[Pt(OH)2(H2O)2]⁰(aq), square planar, S = 0 by B3LYP-D4/C-PCM with 12 explicit outer waters -> mean Pt–O(hydroxo) distance 2.013 Å, mean platinum–oxygen distance for inner-sphere water ligands 2.084 Å, average number of HBs donated to the outer solvating waters 5.7, average number of HBs accepted from the outer solvating waters 5.3
β-Si3N4(0001) slab with coverages of 6.0 nm⁻² for Si-H and 6.0 nm⁻² for NH, reaction N-H* + SiMe3(NMe2) → N-SiMe3* + HNMe2 (SiMe3(NMe2) = (dimethylamino)trimethylsilane), supercell area of 1.50 nm² by optB88-vdW//r²SCAN+rVV10 (remark: r2SCAN+rVV10 missed its lab check on barriers) -> barrier height measured from the adsorbed state 2.11 eV, ΔETS (vs. separated reactants) 1.39 eV
an isolated pair of neutral Kr and In atoms, lowest electronic state found, head-on collision, by centre-of-mass energy by scalar-relativistic r²SCAN (remark: not checked against measurements) -> apsis of the collision at 1000 eV 0.676 Å, apsis of the collision at 3000 eV 0.4759 Å
gas-phase dissociative electron attachment e⁻ + Me2O → OCH3⁻ + CH3, parent molecule: dimethyl ether by ωB97M-V//ωB97X-D3(BJ) (remark: not checked against measurements) -> thermochemical reaction threshold ΔE(0 K) 2.02 eV
Te-substituted 3C-SiC (F-43m) at a doping level of 1.5×10²¹ atoms/cm³ (3.12% of C lattice positions), non-SOC calculation, ordered array of neutral impurities, host at its undoped r2SCAN lattice constants by HSE06 on r²SCAN geometries (remark: not checked against measurements) -> impurity potential seen by electrons 0.00 eV from EC at a crystal momentum transfer of 1.44 Å⁻¹ (rms matrix element × V_cell) 200 eV Å³
a-In-Ga-O (cation ratio In:Ga = 1:5), O atom (bonded to 2 In and 2 Ga; 3.15 Å from the defect) at an O vacancy holding one H (charge +1; as H on metal; the missing O was bonded to 3 Ga; nearest metals Ga at 1.8 Å, Ga at 2.2 Å, Ga at 2.3 Å, Ga at 2.8 Å and Ga at 3.4 Å) by LAK on r²SCAN geometries (remark: such values missed their lab check; a learned potential made the glass) -> ¹⁷O quadrupolar coupling constant C_Q -1.85 MHz
electron-attachment-induced dissociation of gaseous CuBr into Cu⁻ and a neutral bromine atom by PBE0-D3(BJ)//ωB97X-D3(BJ) (remark: not checked against measurements; includes a large, rough spin-orbit shift) -> thermochemical reaction threshold ΔE(0 K) 2.11 eV
tetragonal ordered Ge0.25Si0.75 [P-4m2], rhenium incorporated on the germanium sublattice (ReGe), ordered alloy by DD-RSH-CAM (remark: spin-orbit coupling matters here, and is left out; less sure for a partly filled d or f shell; this method missed its lab check) -> (0/-) thermodynamic transition level above the valence band edge 0.31 eV, (0/-) thermodynamic transition level below the conduction band edge 0.58 eV
reaction cyclo[C(CH2)CCCHCH]* → CH2C(C)CHCHC* on Sc/Si-terminated ScSi(010) (axes c < a < b) by optB88-vdW//rev-vdW-DF2 (remark: the same calculation in rev-vdW-DF2 missed its lab check) -> activation energy from the adsorbed reactant 1.01 eV
amorphous In-Ga-Zn oxide (In:Ga:Zn = 1:1:2), Zn atom (bonded to 3 O and 2 H; to 4 O without the defect; 1.91 Å from the defect) at an O vacancy holding two H (charge 0; as two H on metals; the missing O was bonded to 1 In, 1 Ga and 2 Zn; nearest metals In at 1.9 Å, Zn at 2.4 Å, Zn at 2.4 Å, Ga at 2.7 Å and Zn at 3.4 Å) by DFT (r2SCAN) (remark: such values missed their lab check; a learned potential made the glass; includes a lasting rearrangement of the glass) -> ⁶⁷Zn quadrupole coupling constant (C_Q) -28.3 MHz, electric-field-gradient (EFG) asymmetry η 0.86
monoclinic IGZO [P2/m], platinum incorporated on the gallium sublattice (PtGa), Ga and Zn ordered in rows, charge +2, spin 1/2, about C1 symmetry, nucleus: Zn with 4 O at 1.94 to 2.10 Å, 3.51 Å from the atom with the most spin by PBEsol on HSE06 geometries (remark: the isotropic part lacks core polarization) -> ⁶⁷Zn Fermi contact parameter a 1.07 MHz, b(⁶⁷Zn) (hyperfine convention A∥ = a + 2b) 2.21 MHz
the reaction Mo(HCl)(NH)Cl* → Mo(NH)Cl* + HCl* on Mo/N-terminated β-Mo2N(001) by optB88-vdW//rev-vdW-DF2 (remark: the same calculation in rev-vdW-DF2 missed its lab check; only an estimate, as no saddle converged; the top lies below the separated reactants or products) -> activation energy from the adsorbed reactant -0.02 eV
reaction Ru(cod)(CO)3* → Ru(CO)3* + cod* on Ru(0001), cod: 1,5-cyclooctadiene by rev-vdW-DF2 -> TS Ru···C distance (bond cleavage) 3.17 Å, imaginary frequency of the transition state (magnitude, rigid slab) 35 1/cm, net charge on the adsorbate at the saddle point (Bader partitioning) -1.41 e, ZPVE correction to the forward barrier height -0.14 eV
(001)-oriented rock-salt MgO/BeO superlattice, 7 and 1 cation planes in turn, stress-free, space group Pmc21, pseudocubic axes a ≤ b, single domain at 0 K and fixed strain by DFT (LDA) (remark: not checked against measurements; functionals give different space groups; r2SCAN+rVV10 misses the rise in permittivity seen in real (Be,Mg)O films) -> ⟨εs⟩ 11.3, out-of-plane static relative permittivity 14.7, zero-frequency relative permittivity along a 9.55, εb(0) 9.65, static dielectric constant along c 14.7
hydroxylated monoclinic HfO2 (-111) facet with 2.3 terminal OH and 2.3 μ-OH groups per nm², C atom (bonded to 3 H and C; one of 4 alike) of intact adsorbed Hf(NEtMe)4, 0.76 nm⁻² coverage by r²SCAN ΔSCF on r²SCAN+rVV10 geometries (remark: its lab check passed, but had no case like this) -> BE(C 1s) relative to E_vac of the surface prior to adsorption (single-line experimental calibration) 289.63 eV
HfH2F + F⁻ channel of DEA to gaseous HfH2F2 by CCSD(T)//ωB97X-D3(BJ) (remark: not checked against measurements; a structure keeps a stray imaginary mode) -> thermochemical reaction threshold ΔE(0 K) 3.93 eV